compound & symmetry & theory & result \\
\hline
AgPtPdSc & Pmmm & r2SCAN & average Sc Bader charge 1.69 e; average Pd Bader charge -0.51 e; average Pt Bader charge -1.01 e; average Ag Bader charge -0.16 e \\
PuCoBaO₆ & P3̄1c & r2SCAN+U & abs(m_spin) on Pu (SOC) 1.09 Bohr magnetons; net spin magnetic moment including spin–orbit interaction 0.96 μB per formula unit \\